BeZn2SSe2 (space group Imm2), (100) surface, 5.7 Å film by GGA-PBEsol → ionization energy 5.73 eV
Bi1 C3 N6 Y1 (space group R3c, no. 161) by r²SCAN (remark: doubtful) → directionally averaged hole effective mass (harmonic mean) 1.386 m_0
ordered PtGe0.5Si0.5 (space group Pmc21, no. 26), neutral Si vacancy (site 1 of 2), 32 atoms per supercell by HISS → electronic DOS in a window of about ±0.4 eV centered on the Fermi energy 0.187 states/eV per atom
Al3 O6 Y1 (space group C2/c, no. 15) by GGA-PBEsol → cell volume per atom 10.6 Å³/atom
Ga1 Ni4 Pt4, thin film exposing the (100) face, about 8 Å thick, orientation given in the ordered crystal's axes, with iron in place of the outermost nickel by HSE → net spin moment 1.08 Bohr magnetons per atom
defect chalcopyrite HgAl2S4, Si-for-Al substitution (site 1 of 2), 1-in-10 replacement by HSE → calculated widest gap in the density of states around EF 2.715 eV, calculated gap between the highest occupied and lowest unoccupied levels 0.000 eV
Nb1 Si2 Zr2 (space group P4/mbm, no. 127), Mn-for-Nb substitution, 1-in-6 replacement by r²SCAN → energy of substitution 0.78 eV
Cr1 Fe1 Pd3 Pt3 (space group Amm2, no. 38) by r²SCAN → cell volume per atom 14.7 Å³/atom
Ni2 Pd1 Ti3 (space group P4/mmm, no. 123) by GGA-PBEsol → electronic DOS in a window of about ±0.2 eV centered on the Fermi energy 1.295 states/eV per atom, shear modulus (VRH average) 38.59 GPa, modulus of elasticity (Hill average) 107.6 GPa, C11 193.5 GPa, C12 136.8 GPa, C13 171.1 GPa
C1 Ga1 Mn1 Mo1(11-20) surface (space group P-3m1, no. 164), 7.4 Å thick layer by DFT-LDA → vacuum work function 4.21 eV
Ag1 S1 Sr1 Te2 Y1 (space group Cmcm, no. 63) by GGA-PBEsol (remark: without LO-TO splitting) → ω_max(Γ) 243 cm-1
Ag4 Cd1 Ge2 S7 (space group Cc, no. 9) by MACE-MPA-0 (machine-learned potential) → E_f -0.30 eV/atom
At2 Pb1 (space group R-3m, no. 166), freestanding sheet, 2 ML by r2SCAN+rVV10 → cleavage energy 0.22 J m⁻²
Mo1 Re1 S4 (space group Pm, no. 6), freestanding sheet, 2 ML by r2SCAN+D3(BJ)-ATM → ionization energy 4.87 eV
Al1 As1 In2 N2 (space group Imm2, no. 44) by SOGGA (remark: doubtful: it includes the strain energy of another functional's geometry) → E_f -0.24 eV/atom
Fe1 Hf1 Ni1 Si2(100) surface (space group I-4m2, no. 119), 3.7 Å thick layer by GGA-PBEsol → surface energy σ 2.42 J m⁻²
Au1 Ba1 Sc1 Se3 (space group P21/m, no. 11) by HSE → calculated widest gap in the density of states around EF 0.903 eV, calculated gap between the highest occupied and lowest unoccupied levels 0.903 eV
L21 TiCu2Al, vanadium-for-Ti substitution, x_V = 12.5% by r²SCAN → electronic DOS in a window of about ±0.4 eV centered on the Fermi energy 0.434 states/eV per atom, spin polarisation near the Fermi level 14.50 %, total spin magnetic moment of the cell 1.995 Bohr magnetons, largest local spin magnetic moment μ_spin 2.108 Bohr magnetons
half-Heusler HfRhAs (space group F-43m, no. 216), Y-for-Hf substitution, 1-in-8 replacement by r²SCAN → a-axis length 6.076 angstrom, mean dopant-site bond length (CN = 4) 2.724 angstrom, relative change in volume per atom 1.596 %
Co1 Mo4 Nb5 (space group P4/mmm, no. 123) by HSE → calculated band gap 0.00 eV
Au1 Sn2(001) surface (space group C2/c, no. 15), 4.3 Å thick layer by r²SCAN → electronic DOS in a window of about ±0.2 eV centered on the Fermi energy 0.411 states/eV per atom
Cr1 Mo1 V2(110) surface (space group P4/mmm, no. 123), 8.4 Å thick layer by GGA-PBEsol → calculated band gap 0.00 eV
wurtzite ZnTe (space group P63mc), Ge substituting for Zn, 1 in 18 by HSE (remark: doubtful: it includes the strain energy of another functional's geometry) → energy of substitution 2.06 eV
Ti5Se8 (space group C2/m), neutral Ti vacancy (site 2 of 3), 26-atom cell, Se-rich by rev-vdW-DF2 (remark: doubtful: it includes the strain energy of another functional's geometry) → energy of formation 0.07 eV
B1 C1 Hf1 (space group P-6m2, no. 187) by GGA-PBEsol → cell volume per atom 9.2 Å³/atom
At1 Cs1 Mn1 O6 (space group P312, no. 149), neutral O self-interstitial, 27 atoms per supercell by r²SCAN → total spin magnetic moment of the cell 11 Bohr magnetons, largest local spin magnetic moment μ_spin 2.727 Bohr magnetons
Al1 As4 Ga6 P3 (space group Cm, no. 8), Ti-for-Ga substitution (site 3 of 6), 1-in-18 replacement by HSE (remark: doubtful) → calculated widest gap in the density of states around EF 1.478 eV, calculated gap between the highest occupied and lowest unoccupied levels 1.478 eV
Ag3 In1 (space group C2/m, no. 12), Ge-for-In substitution, 1-in-8 replacement by r²SCAN → a-axis length 5.884 angstrom, unit cell dimension b 5.881 angstrom, lattice constant c 8.917 angstrom, mean dopant-site bond length (CN = 12) 2.929 angstrom, relative change in volume per atom -0.582 %
Mo1 S3 Te1 V1 (space group P-6m2, no. 187), neutral S-on-Te antisite defect, pure-element reservoirs, 36-atom supercell by DFT-LDA (remark: doubtful: it includes the strain energy of another functional's geometry) → energy of formation -1.74 eV
Cu2 S5 Sr2 U1 (space group C2/m, no. 12), neutral Sr vacancy, 30 atoms per supercell by r²SCAN → total spin magnetic moment of the cell 4.011 Bohr magnetons, largest local spin magnetic moment μ_spin 1.647 Bohr magnetons
Ti3MoGa2 (space group P4/mmm), (110) surface, 11.3 Å film by r²SCAN → vacuum work function 4.50 eV
Ag1 Au1 Ca1 Sr1 (space group F-43m, no. 216) by HISS → electronic DOS in a window of about ±0.2 eV centered on the Fermi energy 0.596 states/eV per atom, mean magnitude of the group velocity on the Fermi surface 7.351 10⁵ m/s